First-principles data

* β-Si3N4 in P63/m, Si on N's site, charge +1, C3 symmetry: HSE06 at r2SCAN's lattice d(Si–N) at the defect 1.930 Å
* gas-phase dissociation SiMe2(NC4H8) → SiMe(NC4H8) + CH3, ligand: pyrrolidino: ωB97M-V//ωB97X-D3(BJ) (remark: not checked against measurements) bond dissociation energy (BDE) at 0 K 1.94 eV
* surface reaction Al(CH3)2Cl2* + Ti(CH3)Cl2* ⟶ Ti(CH3)2Cl2* + Al(CH3)Cl2* on the Al-terminated Al3Ti(110) slab: harmonic transition-state theory on RPBE//rev-vdW-DF2 (remark: close to its periodic image, so may depend on the cell's size; only an estimate, as no saddle converged) log10(kf/s⁻¹) at 200 °C, per site at unit coverages -0.5, log10(kf/s⁻¹) at 300 °C, per site at unit coverages 1.6, log10(kf/s⁻¹) at 400 °C, per site at unit coverages 3.0, log10 of the site-normalized backward rate constant in s⁻¹ at unit coverages, 300 °C 0.9
* zincblende gallium arsenide in F-43m, arsenic vacancy, charge +2, spin 1/2, about C3v symmetry, nucleus: Ga with 4 As at 2.45 to 2.48 Å, 3.82 Å from the atom with the most spin, mean of 3 alike: PBEsol on HSE06 geometries (remark: this charge is never the stable one; the isotropic part lacks core polarization) Fermi contact term for ⁶⁹Ga 15.3 MHz, ⁶⁹Ga anisotropic hyperfine parameter b (A∥ = a + 2b) 1.58 MHz
* fluorinated (-111) face of monoclinic-phase HfO2 carrying 18.3 fluorine atoms per square nanometer, surface Hf atom (bonded to 3 O and 4 F, and to N of the adsorbate; 2.1 Å below the adsorbate-free surface's top heavy atom) beside intact adsorbed pyridine, at a coverage of 0.76/nm²: r2SCAN on r2SCAN+rVV10 geometries (remark: the surface is metastable, as it has a lower form; a bond of the surface opens) ground-state QTAIM charge of Hf 2.71 e, final-state Bader charge of Hf, including the core-hole charge 2.86 e
* CH3NC(CH2)O adsorbed on Ru(10-11): rev-vdW-DF2 minimum adsorbate–surface C–Ru distance 2.17 Å, minimum adsorbate–surface O–Ru distance 2.04 Å, minimum adsorbate–surface N–Ru distance 2.08 Å, length of the C–C bond in the adsorbed state 1.45 Å, r(C–O) within the adsorbate 1.32 Å, longest carbon-nitrogen bond length in the adsorbate 1.48 Å
* solution-phase reaction CH3C(O)OOH + SiH(SiH3)2(SiH2OH) → CH3COOH + SiH(SiH3)2(OSiH2OH) (solvent: water), undissociated solutes at 1 mol L⁻¹ in pure water, no explicit solvent molecules: PBE0-D3(BJ)/SMD//B3LYP-D4 (remark: checked against only a few measurements) free energy of reaction ΔGr (T = 25 °C) -485.3 kJ/mol
* gaseous SiH(SH), name: hydrido(sulfanyl)silicon: ωB97X-D3(BJ) distance from the silicon centre to a ligand hydrogen atom 1.519 Å, distance between the silicon and sulfur atoms 2.108 Å, θ_H-Si-S 90 °
* adsorbate-free Rh(111), surface Rh atom (bonded to 9 Rh, and to Zr of the adsorbate; 0.1 Å below the adsorbate-free surface's top heavy atom) beside intact adsorbed ZrCl4, at a coverage of 1.01/nm²: r2SCAN+rVV10 shortest Rh–Rh bond length 2.61 Å, upper end of the Rh–Rh bond-length range 2.77 Å, d(Rh–Zr_ads) 2.35 Å
* Ru adatom on free-standing monolayer 2H-WSe2: r2SCAN+rVV10 + spin-orbit coupling (remark: the same atoms are lower as another defect; such values missed their lab check) E(+1/0) - E_VBM 0.06 eV, E_CBM - E(+1/0) 1.35 eV, (+1/0) charge transition level relative to the vacuum level -5.03 eV, E(0/-1) - E_VBM 1.30 eV, E_CBM - E(0/-1) 0.11 eV, (0/-1) charge transition level relative to the vacuum level -3.79 eV
* gaseous TaO2Cl, name: chlorodioxotantalum: ωB97M-V//ωB97X-D3(BJ) E(cation, optimized) − E(cation, neutral geometry) -0.31 eV, negative-ion energy change on relaxing from the neutral's geometry -0.15 eV
* substitutional nitrogen impurity (N_O) in an amorphous oxide of Ga and Zn in the atomic ratio 1:5, on a fourfold-coordinated O site with Zn neighbors at 1.85, 1.94, 2.02 and 2.44 Å in the defect-free host: r2SCAN meta-GGA (remark: a learned potential made the glass; not checked against measurements, and a related check on crystals missed; a single hole may be bound too weakly; one site in one model; includes a lasting rearrangement of the glass) E_CBM - E(+1/0) 0.82 eV, E_CBM - E(0/-1) 0.56 eV, E(+1/0) - E_VBM 0.52 eV, E(0/-1) - E_VBM 0.78 eV
* clean tungsten (110) surface, reaction Mo(CO)6 → Mo(CO)5* + CO* at a full inhibitor layer of pyrrole (bound by pyrrole → C4H4N* + ½ H2; 4.7 per nm²), 1.48 nm² periodic slab, gas held at 10 Pa: transition-state theory on optB88-vdW//r2SCAN+rVV10 (remark: not checked against measurements; an unconfirmed saddle; the inhibitors move aside, over an unknown barrier; with estimated vibrations) log10 of the net turnover frequency in s⁻¹ at 150 °C, neglecting competing reactions -13.6, log10 of the net turnover frequency in s⁻¹ at 250 °C, neglecting competing reactions -11.5, log10 of the net turnover frequency in s⁻¹ at 350 °C, neglecting competing reactions -10.3
* hydrogenated amorphous silicon carbon nitride (SiCN:H) with 21 at.% H (model composition Si46N32C26H28), one CO molecule, guest in the most stable position of one cell, its centre 2.15 Å from the nearest atom of the empty glass, nearest guest–host pair O–H at 2.08 Å: r2SCAN+rVV10 (remark: not checked against measurements; the glass is a bond-switching model; for the intact gas, which may also react with the glass) energy of solution from the gas phase (negative if energetically favourable) 0.09 eV, ΔZPE of dissolution 0.05 eV
* diamond-cubic germanium, migration of the tantalum interstitial, path: the lowest for long-range travel, charge +1: DFT (PBEsol) (remark: the same calculation in r2SCAN missed its lab check) migration volume (positive if pressure raises the barrier) 16.3 Å³, minimum ∂Em/∂ε_biax over orientations, (001) plane, tensile strain positive -109 meV/%, highest slope of migration energy vs. tensile biaxial strain in the (001) plane among hop orientations -66 meV/%, minimum strain derivative of the migration barrier over orientations, uniaxial stress along [110] (tensile strain positive) -99 meV/%, max. dE_m/dε over orientations (uniaxial stress ∥ [110], tensile ε > 0) -6 meV/%
* amorphous organosilicate dielectric (SiCOH) with a CH2 bridge fraction of 0.25 (model composition Si32C16O48H32), one HCl molecule, guest in the most stable position of one cell, its centre 3.13 Å from the nearest atom of the empty glass, nearest guest–host pair H–O at 1.82 Å: rev-vdW-DF2 on r2SCAN+rVV10 geometries (remark: not checked against measurements; the glass is a bond-switching model) energy of solution from the gas phase (negative if energetically favourable) -0.50 eV
* low-density non-crystalline InGaZnO4 (mass density 5.24 g/cm³), O atom (neighbours Zn at 1.98 Å (which has 4 O), In at 2.09 Å (4 O), In at 2.10 Å (5 O); 3.52 Å from the defect) at an O vacancy holding one H (charge 0; as H on metal; the missing O was bonded to 1 In, 1 Ga and 1 Zn; nearest metals Zn at 1.9 Å, In at 2.3 Å, Ga at 3.2 Å, In at 3.7 Å and In at 3.8 Å): r2SCAN meta-GGA (remark: a learned potential made the glass; it may ionize in a larger cell; this form is never the stable one in HSE06) s-projected atomic spin population (PAW sphere) 0.009 electrons, α minus β p-electron population in the atom's PAW sphere 0.010 electrons
* dissociation of adsorbed CH3O into CH3* and O* on Si-terminated Mo3Si(110): harmonic transition-state theory on rev-vdW-DF2 (remark: this method missed its lab check on barriers) 200 °C forward rate constant, log10(k/s⁻¹) -2.8, 300 °C forward rate constant, log10(k/s⁻¹) 0.0, 400 °C forward rate constant, log10(k/s⁻¹) 2.0, log10 of the site-normalized backward rate constant in s⁻¹ at unit coverages, 300 °C -6.6
* hydroxylated m-ZrO2(-111) surface (4.5 bridging OH/nm²), HfCl4 adsorbed on a full inhibitor layer of acetylacetone (enol) (bound by Hacac + OH* → C5H7O2* + H2O; 3.0 per nm²), cell footprint 1.33 nm²: r2SCAN+rVV10 (remark: not checked against measurements; the adsorbed precursor has a lower state, perhaps behind a barrier) molecular ΔE_ads (negative for binding) -0.37 eV
* 4H-silicon carbide in P63mc, oxygen at an interstitial site neighboring oxygen at an interstitial site, polytype 4H, total charge Q = 0, local symmetry Cs: RPBE at r2SCAN's lattice smallest bond length r(O–C) at the defect centre 1.399 Å, 2nd shortest d(O–C) at the defect 1.426 Å
* V_O with added H near the a-HfO2/a-In3GaZn2O8 interface, d_int = 2.9 Å (in a-In3GaZn2O8, from interface #1): r2SCAN meta-GGA (remark: one site in one model; one charge is only metastable; the glass itself may hold the carrier; the passivant doesn't stay bonded at the defect; includes a wider rearrangement of the stack; its depth differs with its charge; the same calculation in HSE06 missed its lab check) Fermi level above the amorphous In3GaZn2O8 VBM at which charge states +3 and +1 have equal formation energy 1.67 eV
* single Rh atom on free-standing graphene with a divacancy whose rim is decorated with one H on each of its 4 atoms: rev-vdW-DF2 on r2SCAN+rVV10 geometries (remark: not checked against measurements; a trap on the path costs more to leave; leaving the opening costs more) trans-sheet penetration energy barrier measured from the as-landed position 0.31 eV
* wurtzite AlN with La on 33.3% of the cation sites, (0001) film at +3% biaxial strain, one quasi-random Al32La16N48 cell: r2SCAN meta-GGA (remark: the same calculation in r2SCAN+rVV10 missed its lab check) high-frequency dielectric constant perpendicular to the c axis 5.91, optical dielectric constant along the c-axis 5.86
* interface between two Si-terminated fluorite CoSi2(111) slabs with 3.3 interfacial C atoms per nm², bottom-to-top order, close-packed directions parallel, both leads aligned: r2SCAN + Landauer transport (remark: this method missed its lab check on sharp joins of pure metals; an idealized interface; a lower structure may exist) RA product 1.17 fΩ m², R̄ 49.2 %, Landauer conductance per unit area 0.4208 ×10¹⁵ S/m²